First-principles data

At the r2SCAN+rVV10 level, the reaction BH3 → BH2* + H* (dissociative adsorption) on bare cubic TaN(100), distorted (surface supercell of 1.54 nm²) (remark: its electronic state is in doubt; the ideal slab's distortion is peculiar to this cell) shows a B-H distance at the transition state (a bond that the reaction breaks) of 1.94 Å and a lower bound on the transition state's imaginary frequency of 391 cm-1.